Calculated properties

Compound, Symmetry, Case, Theory, Remark, Defect formation energy [eV]
Sn2GeSi, P-3m1, "neutral Ge vacancy, 32-atom cell, from the pure elements", HSE06, doubtful: it includes the strain energy of another functional's geometry, 0.53
In2Al3As3Sb2, Imm2, "neutral Sb vacancy (next to 4 In), 50-atom cell, from the pure elements", SevenNet-l3i5 (machine-learned potential), -, 0.62
W3VS4Se4, P3m1, "neutral Se vacancy (site 3 of 4), 36-atom cell, from the pure elements", PET-OMat-S (machine-learned potential), doubtful: it includes the strain energy of another functional's geometry, 2.69
triclinic LaNiCu11, "P-1, no. 2", "neutral Ni-on-Cu antisite (Ni_Cu) (next to 8 Cu and 2 Ni), 26-atom host supercell, chemical potentials taken from the elemental phases", r2SCAN+rVV10, -, -0.02